Calculated properties

## amorphous InGaZnO4 of low density (5.24 g/cm³), O atom (bonded to 3 In; to 4 In without the defect; 3.01 Å from the defect) at an O vacancy holding one H (charge -1; as H on metal; the missing O was bonded to 2 In and 1 Ga; nearest metals Ga at 1.8 Å, In at 2.2 Å, In at 2.5 Å, Ga at 3.2 Å and In at 3.5 Å)
r2SCAN results
remark: not checked against measurements; a learned potential made the glass; metals trap two of the electrons, and in HSE06 such forms are almost never as stable as charge +1; includes a lasting rearrangement of the glass; without the cell's charged background, about 0.2 eV higher per unit of positive charge; with the core hole its sign may differ
initial-state O 1s binding energy relative to the average for oxygen in the defect-free film: -0.61 eV
defect-induced initial-state shift in the O 1s binding energy of the same atom: -0.61 eV